[r2SCAN meta-GGA] hexagonal AlHf6NiSb (P-6): bulk modulus K = 131 GPa
[r²SCAN+rVV10 with HSE06 band edges] rock-salt KI(100) deposited on hexagonal CdS(11-20): band offset VBM(film) − VBM(substrate) = -0.947 eV, band offset CBM(film) − CBM(substrate) = 1.57 eV
[r²SCAN+rVV10] fcc Pt(111) on orthorhombic TiSi(110), coincidence cell 2: work of separation (WoS) = 4.35 J/m^2, minimum atom–atom distance between film and substrate = 2.27 angstrom, Φ(film) − Φ(substrate) = 1.72 eV
[r²SCAN+rVV10] cubic Ba3SnO(111) on hexagonal Co(0001): work of separation (WoS) = 2.20 J/m^2, minimum atom–atom distance between film and substrate = 2.76 angstrom, Φ(film) − Φ(substrate) = -2.52 eV
[r²SCAN+rVV10 with HSE06 band edges] hexagonal C(0001)/tetragonal PbF4(001) (remark: this method failed a lab check: a barrier's change between two metals on one substrate): Ec − EF at the interface = 0.0237 eV, EF − Ev at the interface = 3.73 eV
[r²SCAN+rVV10] CrB-type NiB(010) on tetragonal ZnF2(110) (remark: this method failed a lab check: work of separation): work of separation (WoS) = 0.634 J/m^2
[DFT (PBEsol)] tetragonal BeGaIr4Zn2 (P4/mmm): average volume per atom = 12.8 Å³ per atom
[r²SCAN with HSE06 band edges] film of Li on Ge(111): Ec − EF at the interface = 0.457 eV, EF − Ev at the interface = 0.195 eV
[r²SCAN+rVV10 with HSE06 band edges] hexagonal Cr2AlC(0001)/cubic ZnS(111)B, coincidence cell 2 (remark: this method failed a lab check: a barrier's change between two metals on one substrate): Ec − EF at the interface = 1.16 eV, EF − Ev at the interface = 2.24 eV
[r2SCAN meta-GGA] cubic FeAl (iron monoaluminide) (Pm-3m), no spin: magnetization M = 0.00 μB/atom
[r²SCAN+rVV10 with HSE06 band edges] hexagonal LiO(10-10) deposited on rock-salt LiF(100): band offset VBM(film) − VBM(substrate) = 4.46 eV, band offset CBM(film) − CBM(substrate) = -3.03 eV
[r²SCAN+rVV10] two-layer Na2Pt(OH)6 slab: reversible work of separation per unit interface area = 0.560 J/m^2, interlayer sliding stiffness = 163 GPa/nm, interlayer gap between outermost atomic planes = 0.874 angstrom